Simulation summary

CeIr3B (Pm-3m), -2.4% biaxial strain in the (001) plane, other dimensions held / MACE-MPA-0 (machine-learned potential) / strain energy per atom: 29.37 meV/atom / ⟨σ_∥⟩ (tension positive): -13.63 GPa